Computed values

Task: estimate the DFT-HSE06 result for WMoSi4 (space group P2) (+3% biaxial strain in the (001) plane, other dimensions held) (remark: doubtful: it includes the strain energy of another functional's geometry).
Answer: energy difference ΔE with respect to the unstrained lattice 38.23 meV per atom

Task: estimate the SevenNet-0 (machine-learned potential) result for a two-dimensional crystal of In$_{6}$TeS$_{5}$ (+0.75% uniaxial strain along a shortest lattice vector).
Answer: energy difference ΔE with respect to the unstrained lattice 0.176 meV per atom and uniaxial stress as force per unit width (positive for tension) 0.240 N/m

Task: estimate the RPBE result for In$_{2}$Ga$_{2}$P$_{3}$As (space group R3m) (+3% biaxial strain in the (0001) plane).
Answer: energy difference ΔE with respect to the unstrained lattice 16.61 meV per atom and ⟨σ$_{∥}$⟩ (tension positive) 3.310 GPa

Task: estimate the DFT-PBE result for LiAsF$_{6}$ (space group R$\bar{3}$) (+3% biaxial strain in the (10-10) plane).
Answer: energy difference ΔE with respect to the unstrained lattice 1.657 meV per atom and ⟨σ$_{∥}$⟩ (tension positive) 1.303 GPa

Task: estimate the MEAM (force field) result for Pt2Mo-type VNi$_{2}$ (-0.5% biaxial strain in the (100) plane) (remark: doubtful: it relaxed to a cell whose proportions differ from the given one's by over 8%).
Answer: energy difference ΔE with respect to the unstrained lattice 0.767 meV per atom and ⟨σ$_{∥}$⟩ (tension positive) -2.020 GPa

Q: What does DFT-r2SCAN give for K$_{2}$TaSbO$_{6}$ (space group P4/mmm) (+2% uniaxial strain along [110])?
A: The energy difference ΔE with respect to the unstrained lattice is 4.448 meV per atom and the stress along the uniaxial loading direction (positive for tension) is 5.881 GPa.

Q: What does GFN1-xTB (tight binding) give for Ru (+0.75% biaxial strain in the (0001) plane)?
A: The energy difference ΔE with respect to the unstrained lattice is 2.526 meV per atom and the ⟨σ$_{∥}$⟩ (tension positive) is 3.301 GPa.

Q: What does DFT-PBEsol give for ordered Ge$_{0.25}$Si$_{0.75}$O$_{2}$ (space group P$\bar{4}$) (+3% uniaxial strain along [100], other dimensions held)?
A: The energy difference ΔE with respect to the unstrained lattice is 2.818 meV per atom and the stress along the uniaxial loading direction (positive for tension) is 2.346 GPa.

Q: What does MACE-MPA-0 (machine-learned potential) give for Si5Ge3 (space group P-43m) (-2.4% biaxial strain in the (111) plane)?
A: The energy difference ΔE with respect to the unstrained lattice is 14.13 meV per atom and the ⟨σ$_{∥}$⟩ (tension positive) is -4.589 GPa.

Q: What does MACE-MPA-0 (machine-learned potential) give for ordered Ge$_{0.5}$Sn$_{2.5}$N$_{4}$ (space group Pm) (+3% biaxial strain in the (001) plane, other dimensions held)?
A: The energy difference ΔE with respect to the unstrained lattice is 23.98 meV per atom and the ⟨σ$_{∥}$⟩ (tension positive) is 7.233 GPa.

Task: estimate the PET-OMat-S (machine-learned potential) result for Ge5Si3 (space group R3m) (+3% biaxial strain in the (0001) plane, other dimensions held).
Answer: energy difference ΔE with respect to the unstrained lattice 20.46 meV per atom and ⟨σ$_{∥}$⟩ (tension positive) 4.511 GPa

Q: What does PET-OMat-S (machine-learned potential) give for fluorite-type NiSi$_{2}$ (+3.6% uniaxial strain along [001], other dimensions held)?
A: The energy difference ΔE with respect to the unstrained lattice is 9.548 meV per atom and the stress along the uniaxial loading direction (positive for tension) is 6.148 GPa.

Task: estimate the MACE-MPA-0 (machine-learned potential) result for V$_{2}$H (space group I4$_{1}$/amd) (-3% biaxial strain in the (001) plane).
Answer: energy difference ΔE with respect to the unstrained lattice 14.82 meV per atom and ⟨σ$_{∥}$⟩ (tension positive) -7.831 GPa

Task: estimate the MACE-MPA-0 (machine-learned potential) result for Ti$_{2}$Ta$_{2}$Si$_{3}$Ge (space group Pmm2) (+3.6% biaxial strain in the (001) plane).
Answer: energy difference ΔE with respect to the unstrained lattice 28.01 meV per atom and ⟨σ$_{∥}$⟩ (tension positive) 7.778 GPa

Q: What does rigid-ion Morse (force field) give for ordered Si$_{0.25}$Ge$_{0.75}$O$_{2}$ (space group Immm) (+3% biaxial strain in the (001) plane, other dimensions held)?
A: The energy difference ΔE with respect to the unstrained lattice is 35.22 meV per atom and the ⟨σ$_{∥}$⟩ (tension positive) is 19.06 GPa.

Task: estimate the PET-MAD-S 1.6+D3(BJ) (machine-learned potential) result for ordered WSe$_{1.75}$Te$_{0.25}$ (space group P3m1) (-1.2% biaxial strain in the (0001) plane).
Answer: energy difference ΔE with respect to the unstrained lattice 4.214 meV per atom and ⟨σ$_{∥}$⟩ (tension positive) -2.689 GPa